Calculations on an O atom (bonded to 2 In and 2 Zn at 1.95 to 2.16 Å) in amorphous In-Zn oxide (In:Zn = 5:1) (defect-free, quenched sample 2) with DFT (r2SCAN) (remark: such values missed their lab check; a learned potential made the glass) yield a ¹⁷O NMR quadrupolar coupling parameter C_Q of -3.53 MHz and a η (EFG) of 0.70. Calculations on an O atom (of a hydroxyl; neighbours Zn at 1.93 Å (which has 4 O), Zn at 2.06 Å (4 O); H at 0.988 Å; 0.99 Å from the defect) at interstitial H (charge -1; as a hydroxyl; nearest metals Zn at 2.4 Å, Zn at 2.4 Å, Zn at 2.6 Å, Zn at 2.6 Å and Zn at 3.3 Å) in non-crystalline Ga-Zn oxide of metal composition Ga:Zn = 1:5 with HSE06 on r2SCAN geometries (remark: such values missed their lab check; a learned potential made the glass; it may ionize in a larger cell; metals trap two of the electrons, and in HSE06 such forms are almost never as stable as charge +1; includes a lasting rearrangement of the glass) yield a ¹⁷O NMR quadrupolar coupling parameter C_Q of -4.73 MHz and a η (EFG) of 0.55. With DFT (r2SCAN), we obtain for an O atom (neighbours Ga at 1.90 Å (which has 5 O), Zn at 1.91 Å (5 O), In at 2.08 Å (5 O); 2.57 Å from the defect) at an O vacancy (charge +2; the missing O was bonded to 3 In and 1 Zn; nearest metals In at 2.4 Å, In at 2.5 Å, In at 2.6 Å, Zn at 2.8 Å and In at 3.5 Å) in amorphous 3:1:2 indium-gallium-zinc oxide (remark: such values missed their lab check; a learned potential made the glass) a ¹⁷O NMR quadrupolar coupling parameter C_Q of 4.82 MHz and a η (EFG) of 0.71. Calculations on an O atom (bonded to 2 In, 1 Ga and 1 Zn; 3.80 Å from the defect) at interstitial H (charge +1; as a hydroxyl; nearest metals Zn at 2.5 Å, In at 2.6 Å, Ga at 2.6 Å, Zn at 2.6 Å and Zn at 2.8 Å) in amorphous InGaZnO4 of low density (4.75 g/cm³) with LAK on r2SCAN geometries (remark: such values missed their lab check; a learned potential made the glass; includes a lasting rearrangement of the glass) yield a ¹⁷O NMR quadrupolar coupling parameter C_Q of 1.14 MHz. With DFT (r2SCAN), we obtain for an O atom (bonded to 1 In and 2 Ga at 1.83 to 2.16 Å) in amorphous 2:3:1 indium-gallium-zinc oxide (non-defective cell, melt-quench realization 1) (remark: such values missed their lab check; a learned potential made the glass; the sign means little, as η is near 1) a ¹⁷O NMR quadrupolar coupling parameter C_Q of 3.70 MHz and a η (EFG) of 0.93. With DFT (r2SCAN), we obtain for an O atom (bonded to 2 In and 1 Zn at 1.91 to 2.09 Å) in amorphous 2:2:1 indium-gallium-zinc oxide (non-defective cell, melt-quench realization 4) (remark: such values missed their lab check; a learned potential made the glass) a ¹⁷O NMR quadrupolar coupling parameter C_Q of 5.88 MHz and a η (EFG) of 0.33. Calculations on an O atom (bonded to 3 In and 1 Ga; 3.51 Å from the defect) at an O vacancy holding one H (charge +1; as H on metal; the missing O was bonded to 1 In, 1 Ga and 2 Zn; nearest metals Ga at 1.8 Å, Zn at 2.0 Å, In at 2.1 Å, Zn at 2.7 Å and Zn at 3.0 Å) in amorphous 5:1:6 indium-gallium-zinc oxide with HSE06 on r2SCAN geometries (remark: such values missed their lab check; a learned potential made the glass) yield a ¹⁷O NMR quadrupolar coupling parameter C_Q of -2.02 MHz. With HSE06 on r2SCAN geometries, we obtain for an O atom (bonded to 2 In and 1 Ga; 2.34 Å from the defect) at interstitial H (charge -1; as H on metal; nearest metals In at 1.8 Å, In at 2.0 Å, Ga at 2.8 Å, In at 3.0 Å and Ga at 3.7 Å) in non-crystalline In-Ga oxide of metal composition In:Ga = 3:1 (remark: such values missed their lab check; a learned potential made the glass; usually not the lowest form at this charge) a ¹⁷O NMR quadrupolar coupling parameter C_Q of 3.23 MHz. Calculations on an O atom (bonded to 1 In, 1 Ga and 1 Zn; 2.71 Å from the defect) at an O vacancy holding two H (charge 0; as two H on metals; the missing O was bonded to 3 In and 1 Zn; nearest metals In at 2.0 Å, In at 2.2 Å, In at 2.3 Å, Zn at 3.1 Å and Ga at 3.6 Å) in amorphous 2:1:1 indium-gallium-zinc oxide with LAK on r2SCAN geometries (remark: such values missed their lab check; a learned potential made the glass) yield a ¹⁷O NMR quadrupolar coupling parameter C_Q of 5.24 MHz. Calculations on an O atom (bonded to 2 Ga and 1 Zn; 3.61 Å from the defect) at interstitial H (charge -1; as H on metal; nearest metals Ga at 1.5 Å, Zn at 2.6 Å, Ga at 3.0 Å, Ga at 3.0 Å and Ga at 3.1 Å) in amorphous 1:3:2 indium-gallium-zinc oxide with LAK on r2SCAN geometries (remark: such values missed their lab check; a learned potential made the glass; usually not the lowest form at this charge) yield a ¹⁷O NMR quadrupolar coupling parameter C_Q of 4.52 MHz. With DFT (r2SCAN), we obtain for an O atom (bonded to 3 Ga; 2.30 Å from the defect) at an O vacancy holding one H (charge -1; as H on metal; the missing O was bonded to 3 Ga; nearest metals Ga at 1.8 Å, Ga at 1.9 Å, Ga at 2.4 Å, Ga at 3.3 Å and Ga at 3.6 Å) in Ga2O3 (amorphous) (remark: such values missed their lab check; a learned potential made the glass; metals trap two of the electrons, and in HSE06 such forms are almost never as stable as charge +1) a ¹⁷O NMR quadrupolar coupling parameter C_Q of 6.09 MHz and a η (EFG) of 0.28. With r2SCAN with semicore states, we obtain for an O atom (bonded to 2 In and 2 Zn at 1.93 to 2.47 Å) in amorphous 4:2:3 indium-gallium-zinc oxide (non-defective cell, melt-quench realization 6) (remark: such values missed their lab check; a learned potential made the glass) a ¹⁷O NMR quadrupolar coupling parameter C_Q of 4.19 MHz.